Calculated properties

| Crystal | Case | Functional | Remark | Result |
|---|---|---|---|---|
| Ta(NtBu)(NEt2)3 adsorbed on β-Si3N4(0001) with 6.0 OH and 6.0 NH per nm² | adsorbed as the whole molecule, 0.67 per square nanometre | r²SCAN+rVV10 | the surface is metastable, as it has a lower form; at best metastable, as a reacted form is lower in r2SCAN+rVV10 | min. d(H···N), H-bond with surface O-H as the donor 1.56 Å; largest Δd(Ta-N) on adsorption 0.088 Å; largest Δd(C-N) on adsorption 0.020 Å |
| substrate-free 1L h-BN with one adsorbed Br atom | - | HSE06 | not checked against measurements | formation energy for q = 0 with μ_Br = E(bulk Br) 0.97 eV |
| amorphous Ga-Zn oxide (Ga:Zn = 1:2) | O atom (bonded to 1 Ga and 2 Zn at 1.82 to 1.93 Å), defect-free, quenched sample 2 | HSE06 on r²SCAN geometries | such values missed their lab check; a learned potential made the glass; the sign means little, as η is near 1 | ¹⁷O C_Q 4.63 MHz |
| F on O's site in a stack of amorphous Al2O3 between Pt(111) electrodes | 2.5 Å from the electrode's outer plane at interface 1, at a site bonded to 2 Al + 1 Pt, 9.9×10¹³ per cm² | HSE06 | one site in one model; run without spin; only its sign was checked against measurements | change in electron barrier height, ΔΦB,n (positive = higher EWF) -0.16 eV |
| porous low-k organosilicate glass (SiCOH) with two methyl groups per three Si atoms (simulated as Si27C18O45H54) | one H2O molecule, bottleneck of one cell, d(center–nearest atom) = 2.4 Å in the unperturbed host, guest–host d_min = 2.32 Å for H···H | PBE0-D3(BJ) on r²SCAN+rVV10 geometries | the same calculation in r2SCAN+rVV10 missed its lab check on average over such films; the glass is a bond-switching model; one of the path's saddles is unconfirmed, so the barrier may be too low; a lower path may be missing | permeation activation energy EP (maximum along the most favorable pathway through the glass, measured from the free gas) -0.19 eV; percolation barrier for diffusion through the glass, measured from the deepest site 0.27 eV |
| clean Si(001)-2×1, calculated in a cell of four dimers | reaction SiH3CH3(g) → SiH2CH3* + H* (dissociative adsorption) at the two atoms of one dimer (bare Si and bare Si), 1.18 nm² cell | r²SCAN+rVV10 | this method missed its lab check on barriers | surface reaction barrier from the adsorbed reactant, E_act 0.29 eV; apparent barrier referenced to separated reactants -0.32 eV; barrier for the reverse reaction 2.03 eV; energetic span of the reaction path (largest rise from any state to a later one) 0.29 eV |
| WH* → W* + H* on W(110) | - | optB88-vdW//rev-vdW-DF2 | this method puts whole depositions too far uphill | surface reaction energy ΔE, each adsorbate in its own cell -0.23 eV |
| MeNH2 adsorbed on amorphous Al2O3 with 7.2 OH per nm² | adsorbed as the whole molecule, 0.90 per square nanometre | r²SCAN+rVV10 | one small patch, and a learned potential made the glass; the surface is metastable, as it has a lower form | total Bader charge summed over the adsorbate atoms, net of nuclear charge 0.03 e; change in vacuum level on adsorption -0.75 eV |
| Be–Na pair (neutral atoms, isolated) | lowest-energy state found, zero impact parameter, as a function of c.m. collision energy | scalar-relativistic PBE0 | not checked against measurements | distance of closest approach at 1000 eV 0.2092 Å; distance of closest approach at 3000 eV 0.1113 Å |
| bare Mo(110) vs. AlN(0001) with θ(NH2) = 0.75 and θ(NH3) = 0.25 per top Al atom | initial uptake of MoCl5 after the inhibitor aniline (100 Pa; a full layer wherever it stays), 10 Pa precursor partial pressure | transition-state theory on rev-vdW-DF2//r²SCAN+rVV10 (no better than guessing on published processes) | this method missed its lab check on sticking probabilities; first steps on ideal surfaces, not a film's selectivity; the limits are for a further step that takes 1 s or no time; this approach missed its lab check on selectivity; uptake on AlN may be too low | lower limit of log_10[R_uptake(Mo(110))/R_uptake(AlN)] at 250 °C 1.7; upper limit of log10(R_Mo(110)/R_AlN) for uptake at 250 °C 4.6 |
| TiI4 on a (2×2)-O overlayer at hcp hollows on Ru(0001), θ_O = 1/4 ML | adsorbed as the whole molecule, 0.99 per square nanometre | r²SCAN+rVV10 | partly dissociated, with a bond stretched by over 18%; at best metastable, as a reacted form is lower in r2SCAN+rVV10; a bond of the surface opens | shortest bond from adsorbate Ti to surface Ru 2.94 Å; shortest bond from adsorbate I to surface Ru 2.70 Å; shortest bond from adsorbate Ti to surface O 1.77 Å; largest Δd(I-Ti) on adsorption 0.549 Å |
| Pbcn-phase HfO2 with Al and Ta substituting 6.25% and 6.25% of the cations, respectively | fully relaxed, single Hf28Al2Ta2O64 SQS | HSE06 on r²SCAN+rVV10 geometries | not checked against measurements | top of the occupied states relative to that of the polar Pca2_1 phase, anion-aligned -0.27 eV; conduction band minimum relative to that of the polar Pca21 phase (aligned at the anions) 0.04 eV |
| gaseous SiF3(OH) | name: trifluoro(hydroxy)silane | binary-encounter-Bethe (BEB) theory on Hartree-Fock orbitals with an ωB97M-V threshold | not checked against measurements | Maxwellian EII rate coefficient at kT_e = 2 eV 1.1e-17 m³/s; Maxwellian EII rate coefficient at kT_e = 3 eV 1.9e-16 m³/s; Maxwellian EII rate coefficient at kT_e = 5 eV 2.5e-15 m³/s; Maxwellian EII rate coefficient at kT_e = 10 eV 2.3e-14 m³/s |
| single potassium atom on free-standing graphene with a triple vacancy | adsorbed state, relaxed | r²SCAN+rVV10 | - | QTAIM charge of K 0.89 e; Hirshfeld atomic spin moment, K 0.04 μB; total spin magnetic moment 1 μB; shortest K-C distance 2.83 Å |
| 4H-SiC:As (P63mc, 1.56% of C sites, [As] = 7.6×10²⁰ cm⁻³) | r2SCAN cell dimensions of the dopant-free crystal, periodic neutral dopants, h site 4-fold coordinated by Si, local point group 3m, spin-orbit effects excluded | r²SCAN | the same calculation in HSE06 missed its lab check; another form is close in energy, and other methods may prefer it | rigid-band electron optical effective mass of the undoped host at equal carrier density 0.420 m_e; ħω_p (unscreened, undoped host in the RBA, equal electron density) 1.57 eV |
| gas-phase abstraction Pt(MeCp)(CH3)3 + NH2 → Pt(MeCp)(CH2)(CH3)2 + NH3 | - | transition-state theory with Eckart tunneling on ωB97M-V//ωB97X-D3(BJ) | not checked against measurements | log10(k∞/cm³ molecule⁻¹ s⁻¹) at 100 °C -16.6; log10(k∞/cm³ molecule⁻¹ s⁻¹) at 200 °C -16.1; log10(k∞/cm³ molecule⁻¹ s⁻¹) at 300 °C -15.7; log10(k∞/cm³ molecule⁻¹ s⁻¹) at 400 °C -15.4 |